According to r²SCAN+rVV10, tetragonal Pd$_2$Co$_3$ in No. 123 has a N(E) within ~0.2 eV of E$_F$ of 0.689 states/eV per atom, a spin polarization near E$_F$ of -59.15 % and a maximum spin magnetic moment on a single atom of 2.132 Bohr magnetons.
According to HSE03, WSnTe4 in Cm has a N(E) within ~0.2 eV of E$_F$ of 0.445 states/eV per atom.
At the vdW-DF3-opt1 level, rutile TaO$_2$ in No. 136 (uniaxial strain ε = +2.25% along [100]) shows a N(E) within ~0.2 eV of E$_F$ of 0.381 states/eV per atom.
At the HSE06 level, rhombohedral InDySe$_2$ in No. 166 (remark: doubtful: the run may have ended in a false, metastable or unconverged electronic or spin state) shows a N(E) within ~0.2 eV of E$_F$ of 0.881 states/eV per atom, a spin polarization near E$_F$ of -84.41 % and a maximum spin magnetic moment on a single atom of 4.771 Bohr magnetons.
At the r2SCAN level, rhombohedral Cr$_3$V$_3$Sb$_2$ in No. 155 (remark: doubtful: a missing or small moment may come from starting with too little spin, or none) shows a N(E) within ~0.2 eV of E$_F$ of 0.773 states/eV per atom.
At the vdW-DF-cx level, Fe4Pt3Ni in I4/mmm shows a N(E) within ~0.2 eV of E$_F$ of 0.630 states/eV per atom, a spin polarization near E$_F$ of -44.23 % and a maximum spin magnetic moment on a single atom of 2.765 Bohr magnetons.
According to r2SCAN, Y4Ga5Ge in C2/m (on the lattice of Y4Si5Ge) has a N(E) within ~0.2 eV of E$_F$ of 0.704 states/eV per atom.
According to LDA, B2 AlPd (in the PdGa lattice) has a N(E) within ~0.2 eV of E$_F$ of 0.317 states/eV per atom, an average v$_F$ of 9.775 10⁵ m/s, a Voigt–Reuss–Hill shear modulus of 53.58 GPa, an aggregate Young's modulus Y (VRH) of 145.4 GPa, an elastic constant C$_{11}$ of 204.3 GPa and an elastic constant C$_{12}$ of 152.2 GPa.
According to HSE06, cubic In$_2$Ca$_6$O in No. 225 has a N(E) within ~0.2 eV of E$_F$ of 0.892 states/eV per atom, an elastic constant C$_{11}$ of 9.28 GPa, an elastic constant C$_{12}$ of 48.94 GPa and an elastic constant C$_{44}$ of 35.90 GPa.
At the LDA level, PdAuSb2 in P-3m1 shows a N(E) within ~0.2 eV of E$_F$ of 0.426 states/eV per atom and an average v$_F$ of 7.421 10⁵ m/s.
At the rev-vdW-DF2 level, SnZrSe2Te2 in Cm (-2.4% biaxial strain in the (100) plane) shows a N(E) within ~0.2 eV of E$_F$ of 0.293 states/eV per atom, a total energy per atom referenced to zero strain of 9.827 meV atom⁻¹ and a mean in-plane stress σ$_∥$ (positive = tensile) of -2.288 GPa.
According to r2SCAN, Rh7Ag in Fm-3m has a N(E) within ~0.2 eV of E$_F$ of 1.458 states/eV per atom.
According to PBEsol, tetragonal Ni$_4$Cu$_3$W in No. 139 has a N(E) within ~0.2 eV of E$_F$ of 0.645 states/eV per atom.
According to LDA, tetragonal Ni$_2$PdCuMn$_2$ in No. 123 (at p = 4 GPa) has a N(E) within ~0.2 eV of E$_F$ of 0.581 states/eV per atom, a spin polarization near E$_F$ of -21.75 % and a maximum spin magnetic moment on a single atom of 3.445 Bohr magnetons.
At the LDA level, cubic Mo$_3$V in No. 225 (at p = 7.5 GPa) shows a N(E) within ~0.2 eV of E$_F$ of 0.536 states/eV per atom and an average v$_F$ of 6.480 10⁵ m/s.
According to rev-vdW-DF2, hexagonal HfTe$_2$ in No. 186 has a N(E) within ~0.2 eV of E$_F$ of 0.298 states/eV per atom, a Voigt–Reuss–Hill shear modulus of 16.94 GPa, an aggregate Young's modulus Y (VRH) of 41.83 GPa, an elastic constant C$_{11}$ of 71.89 GPa, an elastic constant C$_{12}$ of 14.63 GPa and an elastic constant C$_{13}$ of 10.74 GPa.
According to PBEsol, MgPt4Zn3 in I4/mmm (+2.4% biaxial strain in the (100) plane) has a N(E) within ~0.2 eV of E$_F$ of 0.238 states/eV per atom, a total energy per atom referenced to zero strain of 10.45 meV atom⁻¹ and a mean in-plane stress σ$_∥$ (positive = tensile) of 4.548 GPa.
According to optB86b-vdW, tetragonal MoNb$_7$ in No. 123 (under biaxial strain of -1.5% in the (110) plane) has a N(E) within ~0.2 eV of E$_F$ of 1.274 states/eV per atom.
According to PBEsol, rhombohedral CuCN$_2$ in No. 166 (uniaxial strain ε = -1.5% along [0001]) has a N(E) within ~0.2 eV of E$_F$ of 0.479 states/eV per atom, an average v$_F$ of 3.958 10⁵ m/s, a total energy per atom referenced to zero strain of 2.055 meV atom⁻¹ and a uniaxial stress σ (positive in tension) of -4.425 GPa.
At the r2SCAN level, trigonal Ga$_2$V$_4$GeC in No. 164 shows a N(E) within ~0.2 eV of E$_F$ of 0.779 states/eV per atom.
According to HSE06, rhombohedral MoB$_3$ in No. 166 has a N(E) within ~0.2 eV of E$_F$ of 0.213 states/eV per atom.
At the TPSS level, tetragonal GaSc$_3$ in No. 139 shows a N(E) within ~0.2 eV of E$_F$ of 1.076 states/eV per atom and an average v$_F$ of 1.685 10⁵ m/s.
At the SCAN+rVV10 level, orthorhombic Rh$_5$Ta in No. 65 shows a N(E) within ~0.2 eV of E$_F$ of 0.707 states/eV per atom.
According to r2SCAN, Cs2KWBrCl5 in I4mm has a N(E) within ~0.2 eV of E$_F$ of 1.383 states/eV per atom.